[DFT-r2SCAN] La8AgZn2 (C2/m): Zn 3d PDOS per atom integrated over occupied states = 9.9, band center ε_3d − EF of occupied Zn states = -7.06 eV
[DFT-r2SCAN] Fe6IrGe (R-3m): Ge 4p PDOS per atom integrated over occupied states = 3.4, band center ε_4p − EF of occupied Ge states = -4.62 eV
[DFT-r2SCAN] La6Au2Al (Immm): Al 3p PDOS per atom integrated over occupied states = 2.1, band center ε_3p − EF of occupied Al states = -1.38 eV
[r2SCAN+rVV10] FrAmSe4 (P4/nbm): Am 6d PDOS per atom integrated over occupied states = 2.0, Am 5f PDOS per atom integrated over occupied states = 6.5, band center ε_5f − EF of occupied Am states = -0.61 eV, Se 4p PDOS per atom integrated over occupied states = 4.4, band center ε_4p − EF of occupied Se states = -2.70 eV
[DFT-r2SCAN] Lu5In3O (I4/mcm): Lu 5d PDOS per atom integrated over occupied states = 1.8, band center ε_5d − EF of occupied Lu states = -2.41 eV, Lu 4f PDOS per atom integrated over occupied states = 14, band center ε_4f − EF of occupied Lu states = -5.46 eV, In 5s PDOS per atom integrated over occupied states = 1.1, band center ε_5s − EF of occupied In states = -5.90 eV
[r2SCAN+U] K2Mn(SO4)2·4H2O (P-1): K 3p PDOS per atom integrated over occupied states = 6.0, mean energy of the filled potassium 3p states measured from the valence band edge = -11.97 eV, Mn 3d PDOS per atom integrated over occupied states = 5.2, mean energy of the filled manganese 3d states measured from the valence band edge = -1.77 eV, H 1s PDOS per atom integrated over occupied states = 0.4, mean energy of the filled hydrogen 1s states measured from the valence band edge = -8.07 eV
[r2SCAN+U] Ba2FeO4 (Pnma): Ba 5p PDOS per atom integrated over occupied states = 5.9, mean energy of the filled barium 5p states measured from the valence band edge = -11.17 eV, Fe 3d PDOS per atom integrated over occupied states = 5.8, mean energy of the filled iron 3d states measured from the valence band edge = -4.78 eV, O 2p PDOS per atom integrated over occupied states = 5.2, mean energy of the filled oxygen 2p states measured from the valence band edge = -2.16 eV
[DFT-r2SCAN] HfNbMo2 (Fm-3m): Hf 5d PDOS per atom integrated over occupied states = 3.0, band center ε_5d − EF of occupied Hf states = -1.82 eV, Nb 4d PDOS per atom integrated over occupied states = 4.1, band center ε_4d − EF of occupied Nb states = -1.89 eV, Mo 4d PDOS per atom integrated over occupied states = 5.3, band center ε_4d − EF of occupied Mo states = -1.71 eV
[r2SCAN+rVV10] HgGa2Po4 (I-4): Po 6p PDOS per atom integrated over occupied states = 4.3, mean energy of the filled polonium 6p states measured from the valence band edge = -2.44 eV
[DFT-r2SCAN] Ba2EuPaO6 (P2_1/c): Ba 5p PDOS per atom integrated over occupied states = 5.9, mean energy of the filled barium 5p states measured from the valence band edge = -11.40 eV, Eu 5d PDOS per atom integrated over occupied states = 1.3, mean energy of the filled europium 5d states measured from the valence band edge = -2.76 eV, Eu 4f PDOS per atom integrated over occupied states = 6.2, mean energy of the filled europium 4f states measured from the valence band edge = -0.91 eV
[r2SCAN+rVV10] BaAuScTe3 (C2/m): Te 5s PDOS per atom integrated over occupied states = 1.8, mean energy of the filled tellurium 5s states measured from the valence band edge = -11.29 eV, Te 5p PDOS per atom integrated over occupied states = 4.9, mean energy of the filled tellurium 5p states measured from the valence band edge = -2.83 eV
[DFT-r2SCAN] Y5Sn2Ge2 (Cmce): Y 4d PDOS per atom integrated over occupied states = 2.0, band center ε_4d − EF of occupied Y states = -1.86 eV, Sn 5s PDOS per atom integrated over occupied states = 1.4, band center ε_5s − EF of occupied Sn states = -7.08 eV, Sn 5p PDOS per atom integrated over occupied states = 3.2, band center ε_5p − EF of occupied Sn states = -1.62 eV